Calculated properties

gaseous LaCl2(NiPr2), name: dichloro(diisopropylamido)lanthanum by G0W0@ωB97X-D3(BJ)//ωB97X-D3(BJ) (remark: not checked against measurements) → binding energy of occupied level 1 (counted from the highest, with levels of like energy grouped) 8.1 eV, binding energy of occupied level 2 (counted from the highest, with levels of like energy grouped) 10.0 eV, binding energy of occupied level 3 (counted from the highest, with levels of like energy grouped) 10.7 eV, binding energy of occupied level 4 (counted from the highest, with levels of like energy grouped) 10.9 eV, binding energy of occupied level 5 (counted from the highest, with levels of like energy grouped) 11.1 eV, binding energy of occupied level 6 (counted from the highest, with levels of like energy grouped) 11.5 eV
clean iridium (111) surface, ordered monolayer of the alkyne C8H6 (R-C≡CH → RCC* + ½ H2, R = phenyl), 4.49 molecules per square nanometre, with 2 in the computational cell by BEEF-vdW on rev-vdW-DF2 geometries (remark: this kind of calculation missed its lab check; such changes were mostly too negative) → change in work function on coating -2.32 eV
CCHCHC* → 2 CHC* on Al/Ru-terminated RuAl(110) by harmonic transition-state theory on RPBE//rev-vdW-DF2 → log10 of the forward rate constant in s⁻¹ (200 °C) 1.1, log10 of the forward rate constant in s⁻¹ (300 °C) 3.3, log10 of the forward rate constant in s⁻¹ (400 °C) 4.8, log10 of the backward rate constant in s⁻¹ (300 °C, per site at unit coverages) 7.6
germanium (Ge), nearest-neighbor $\mathrm{F_{i}}$–$\mathrm{Si_{Ge}}$ pair, at the measured lattice, charge +1, C1 symmetry, local vibrational mode: the 3rd highest of 4, an asymmetric Ge-Si-Ge stretch by RPBE → harmonic wavenumber (64-site cell, one k-point) 405 cm-1
gas-phase dissociative electron attachment e⁻ + Sc(NH2)(OiPr)2 → Sc(OiPr)2 + NH2⁻ by r2SCAN-D4//ωB97X-D3(BJ) (remark: not checked against measurements) → thermochemical threshold energy at 0 K 3.51 eV
ferroelectric orthorhombic hafnium dioxide, $\mathrm{La_{Hf}}$, charge +2, spin 3/2, about C1 symmetry, nucleus: O with 2 Hf at 2.09 to 2.10 Å, 1 O at 2.26 Å and 1 La at 2.44 Å, 4.39 Å from the atom with the most spin by PBEsol on HSE06 geometries (remark: a lower, rearranged state exists; the ground state is unsure; the defect's images may have set the spin's place; the electron may be partly the host's own) → isotropic ¹⁷O hyperfine coupling a -11.6 MHz, axial ¹⁷O hyperfine coupling b (A∥ = a + 2b) -19.5 MHz, quadrupole coupling eQVzz/h of ¹⁷O -5.77 MHz, net spin on the atom (in its Voronoi cell) 0.386 electrons
rutile-phase GeO$_2$ (space group P42/mnm) with 2.08% of the Ge atoms replaced by Nb (7.5×10²⁰ cm⁻³), periodically repeated neutral dopants, lattice constants fixed at the undoped r2SCAN values, no SOC by TASK on r2SCAN geometries (remark: not checked against measurements) → dopant scattering potential for electrons (rms matrix element times cell volume, between states 0.62 Å⁻¹ apart and 1.07 eV from the band edge) 35 eV Å³
gallium mononitride (GaN), nearest-neighbor $\mathrm{H_{i}}$–$\mathrm{Mn_{Ga}}$ pair, total spin moment of 3 μB in the +2 charge state and 4 μB in the +1 charge state by HSE06 (remark: the pair isn't bound at some charges; such values missed their lab check) → relaxation energy (charge +2, from the geometry of charge +1) 0.63 eV, Huang Rhys factor (charge +2, from the geometry of charge +1) 15, effective phonon energy (charge +2, along the +2/+1 configuration coordinate) 37 meV, relaxation energy (charge +1, from the geometry of charge +2) 0.77 eV, Huang Rhys factor (charge +1, from the geometry of charge +2) 18, effective phonon energy (charge +1, along the +2/+1 configuration coordinate) 39 meV
tantalum(III) nitride (TaN) (P$\bar{6}$2m, No. 189), manganese diffusion by exchange with a vacancy, substitutional on the Ta site, paired with a Ta vacancy, chemical potentials limited by the elemental phases or spontaneous vacancy formation, competing compounds neglected by PBEsol on r2SCAN geometries (remark: the same calculation in r2SCAN missed its lab check; may not be converged with the cell's size; diffusion in real samples may be far faster) → activation energy of diffusion with equilibrium vacancies (Ta-rich) 7.62 eV, activation energy of diffusion with equilibrium vacancies (N-rich) 4.93 eV
chlorine-containing Σ = 3 (111)[1$\bar{1}$0] symmetrical tilt (coherent twin) boundary in face-centred cubic Rh, substitutional at Rh site, 3.2 solute atoms/nm² by r²SCAN → shortest Cl-Rh distance 2.34 Å, Bader charge of the Cl solute -0.41 e, expansion normal to the boundary, relative to the clean one 0.08 Å
β-gallia, nearest-neighbor $\mathrm{Zn_{Ga}}$–$\mathrm{F_{O}}$ pair, charge 0, on the O site with 3 Ga at 1.84 to 1.94 Å and the Ga site with 4 O at 1.84 to 1.87 Å, atom: Zn with 3 O at 1.87 to 1.90 Å and 1 F at 2.09 Å, part of the defect by PBEsol ΔSCF on r2SCAN geometries (remark: such values missed their lab check, which had only other elements) → core-level Zn 2p binding-energy shift (relative to Zn on Ga's site at charge -1) 0.98 eV
α-quartz silicon(IV) oxide (P3$_2$21, No. 154), nearest-neighbor $\mathrm{Zr_{Si}}$–$\mathrm{Zr_{Si}}$ pair, charge -1, spin 1/2, about C1 symmetry, nucleus: Si with 4 O at 1.58 to 1.63 Å, 5.15 Å from the atom with the most spin by HSE06 (remark: a lower, rearranged state exists) → net spin on the atom (in its Voronoi cell) 0.004 electrons, net s spin on the atom (in its PAW sphere) 0.001 electrons, net p spin on the atom (in its PAW sphere) 0.002 electrons, net d spin on the atom (in its PAW sphere) 0.001 electrons
Mg-substituted GaSb (F-43m, 1.56% Mg occupancy on the Ga site, 2.7×10²⁰ cm⁻³), neutral dopants in a periodic supercell, undoped r2SCAN+rVV10 lattice parameters by r²SCAN (remark: not checked against measurements) → change from spin-orbit coupling in the Fermi level's depth in the band (undoped host with as many holes in rigid bands) 0.139 eV
bare Co(0001) surface, surface Co atom (bonded to 9 Co, and to Si of the adsorbate; level with the adsorbate-free surface's top heavy atom) beside reacted SiMe3(NHSiMe3) (split into C5H16NSi2 (on Co) and CH3 (on Co)), θ = 0.68 nm⁻² by PBEsol ΔSCF on r2SCAN+rVV10 geometries (remark: its lab check passed, but had no case like this; other products may be lower; about the mean of a spin-split line) → core-level Co 2p3/2 binding-energy shift (relative to the substrate's own line) -0.07 eV
amorphous In-Ga-Zn-O (In:Ga:Zn = 2:1:2), Ga atom (bonded to 4 O; 3.81 Å from the defect) at an O vacancy (charge 0; the missing O was bonded to 3 In and 1 Zn; nearest metals In at 1.7 Å, Zn at 1.8 Å, In at 2.1 Å, In at 2.6 Å and Zn at 3.5 Å) by r²SCAN (remark: not checked against measurements; a learned potential made the glass; with the core hole its sign may differ) → initial-state Ga 1s binding-energy shift (relative to its element's mean in the defect-free film) 0.26 eV, initial-state Ga 1s binding-energy shift (relative to the same atom without the defect) 0.18 eV
Cl-substituted InP (F-43m, 3.12% Cl occupancy on the P site, 6.1×10²⁰ cm⁻³), periodic array of neutral dopants, at the undoped r2SCAN+rVV10 lattice, site symmetry m, no spin-orbit coupling by HSE06 on r2SCAN geometries (remark: not checked against measurements; the host is distorted throughout the cell) → calculated mean energy of the impurity band in the gap (above the valence band edge) 0.25 eV, calculated bottom of the impurity band in the gap (above the valence band edge) 0.17 eV, calculated top of the impurity band in the gap (above the valence band edge) 0.26 eV, filling of the impurity band in the gap 100 %, share on Cl of the impurity band in the gap 9 %, share on Cl's neighbors of the impurity band in the gap 34 %
near-interface oxygen vacancy in a-SiO$_2$/a-InGaZnO$_4$, structural model 2, 1.8 Å into the amorphous SiO2 from interface 1, total charge 0, reaction: among the atoms of Si-Si + NH3, a step that breaks Si-H and N-H and forms Si-H and N-H by r²SCAN (remark: one path at one site in one model; only one step of a longer route, starting from an intermediate; not checked against measurements) → reaction energy (final less initial state) 0.00 eV
monoclinic ZrO2 (P21/c), Al on Zr's site next to Al on Zr's site, charge -1, spin 1/2, about C1 symmetry, nucleus: Al with 6 O at 1.88 to 2.01 Å, part of the defect, 1.92 Å from the atom with the most spin by PBEsol on HSE06 geometries (remark: this charge is never the stable one) → quadrupole coupling eQVzz/h of ²⁷Al 3.38 MHz, net spin on the atom (in its Voronoi cell) -0.006 electrons
the reaction Ru(MeCp)2* → Ru(MeCp)* + (MeCp)* on Ru(0001) precovered with 7.5 CO per nm², 1.59 nm² cell by r2SCAN+rVV10//rev-vdW-DF2 (remark: the same calculation in rev-vdW-DF2 missed its lab check on clean surfaces' barriers; any barrier to entering the layer is left out) → energy of the transition state relative to the gas-phase reactant -0.60 eV
c-boron nitride, nearest-neighbor $\mathrm{H_{i}}$–$\mathrm{S_{N}}$ pair, most stable geometry for each charge state by HSE06 (remark: not checked against measurements) → lowest principal value of the elastic dipole (positive if it expands the crystal) (charge 0) 32.0 eV, middle principal value of the elastic dipole (positive if it expands the crystal) (charge 0) 32.0 eV, highest principal value of the elastic dipole (positive if it expands the crystal) (charge 0) 32.9 eV
corundum (aluminium oxide), $\mathrm{Au_{Al}}$, total spin moment of 2 μB in the 0 charge state and 1 μB in the -1 charge state by r²SCAN (remark: this method missed its lab check) → transition level above valence band (0/-1) 3.07 eV, transition level below conduction band (0/-1) 4.08 eV
Pt on Si's site near the interface of SiO2 on Si0.75Ge0.25(001) strained to Si, 3.4 Å into the Si0.75Ge0.25 from interface 1 by r²SCAN (remark: one site in one model; shallow levels aren't counted) → stable charge with the Fermi level at the VBM of Si0.75Ge0.25 0.00 e, stable charge with the Fermi level at the CBM of Si0.75Ge0.25 -1 e
SiCl$_4$ at Si-terminated MoSi$_2$(112) (tetragonal polymorph) precovered by 4.0 N(CH$_3$)$_2$ per nm², surface cell area 1.24 nm² by r2SCAN+rVV10//rev-vdW-DF2 (remark: the same calculation in rev-vdW-DF2 missed its lab check on clean surfaces) → adsorption energy (negative if bound) -0.42 eV, change in adsorption energy from the clean surface (positive if weaker) 0.01 eV
carborundum (SiC) (P6$_3$mc, No. 186), Sc_Si at the Si core of the vacancy-type Frank partial dislocation, 4H polytype, b = 1/4[0001], line direction ⟨11-20⟩, fault plane (0001), lowest-energy core found, one defect every 12.3 Å along the line by r²SCAN → distance from Sc to its nearest atom (at the core, charge 0) 2.18 Å, Löwdin charge of Sc (at the core, charge 0) 1.14 e, Hirshfeld moment of Sc (at the core, charge 0) 0.01 μB, distance of its best site from the core's centre (charge 0) 1.7 Å, excess Voronoi volume of its best site in the clean core (charge 0) 13.7 %
InGaZnO4 (P2/m), Mn on Ga's site, Ga and Zn ordered in rows, charge -1, spin 5/2, about Cs symmetry by DD-PBE0 on HSE06 geometries → net spin on all the Ga atoms 0.01 electrons, net spin on all the In atoms 0.01 electrons, net spin on all the Mn atoms 4.63 electrons, net spin on all the O atoms 0.33 electrons, net spin on all the Zn atoms 0.02 electrons
2H-tungsten(IV) selenide (P6$_3$/mmc, No. 194), nearest-neighbor $\mathrm{v_{Se}}$–$\mathrm{N_{Se}}$ pair, 2H polytype, at the measured lattice, charge -1, C1 symmetry, local vibrational mode: the 4th highest of 4, mostly of atoms other than the defect's N, in a phonon gap by r²SCAN (remark: its lab check passed, but had no case like this; the ground state's spin is unsure) → harmonic wavenumber 168 cm-1
the aqueous oxidation of the Si-Ge bond of Si(GeH3)(OH)2-GeH3 (a cluster model of SiGe) by HO2⁻, 1 further explicit water, etchant at 1 mol/L, multistep oxidation by ωB97M-V/SMD//B3LYP-D4 (remark: this method missed its lab check; with so few waters the separated reactants lie too high, so the etchant seems too reactive) → Gibbs energy of the reactant complex relative to the separated reactants (25 °C) -12.2 kJ/mol, Gibbs energy of the first transition state relative to the separated reactants (Si-O forms, 25 °C) 17.2 kJ/mol, Gibbs energy of the intermediate relative to the separated reactants (adduct, 25 °C) -18.1 kJ/mol, Gibbs energy of the second transition state relative to the separated reactants (Ge-O forms, Si-Ge breaks, O-O breaks and H transfer, 25 °C) -0.4 kJ/mol, Gibbs energy of the product complex relative to the separated reactants (25 °C) -486.4 kJ/mol
Pd substituting for one Ti atom at a depth of 5.1 Å in Si/Ti-terminated TiSi(210), setting with a > c > b by RPBE on rescaled rev-vdW-DF2 geometries (remark: the same calculation in rev-vdW-DF2 missed its lab check on pure metals) → substitution energy (Pd taken from solid Pd, Ti returned to solid Ti) 1.65 eV
O vacancy plus H close to the interface between Al$_2$SiO$_5$ and the (0001) face of GaN, Al$_2$SiO$_5$/GaN interface #2 (N-polar, (000$\bar{1}$)), 1.1 Å on the amorphous Al$_2$SiO$_5$ side by HSE06 (remark: one site in one model; not checked against measurements) → binding energy (positive if bound) relative to a free H atom (charge +1 before and after) 3.66 eV, binding energy (positive if bound) relative to a free H atom (Fermi level at the CBM of GaN) 2.27 eV
Ge_Si near the SiO$_2$/Si$_3$N$_4$ interface, interface 2, depth 0.9 Å into a-SiO$_2$, CN(N) = 1, CN(O) = 3 by HSE06 (remark: one site in one model; this method missed its lab check) → effective correlation energy U (charge -1) -0.25 eV
aqueous-phase scission of the gallium–antimony bond in GaCl$_2$(H$_2$O)-SbH$_2$ (a molecular model for GaSb) by the OH⁻ ion, hydrolysis reaction, 3 additional explicit waters, etchant concentration 1 mol/L by r2SCAN-D4/SMD//B3LYP-D4 (remark: this method missed its lab check; the change with temperature is unreliable; the metal has fewer neighbors than in many solids, so may react far more easily than its film; the metal may hold too few waters; ωB97M-V's barriers on metals are below measured ones) → log10 of the Eyring rate per bond in s⁻¹ (80 °C, 1 mol/L of etchant) -1.2
SiO$_2$ on (001)-oriented Si, added C atom (bonded to 1 H at 1.12 Å and 3 Si at 1.92 to 1.95 Å; 4.1 Å into the Si from the interface) at C on Si's site with added H (charge -1; 3.8 Å into the Si from the interface) in a stack by PBEsol ΔSCF on HSE06 geometries (remark: atoms' shifts narrowly missed their lab check; one small model of the interface) → core-level C 1s binding energy (from the valence band maximum of Si, calibrated to one measured line) 283.01 eV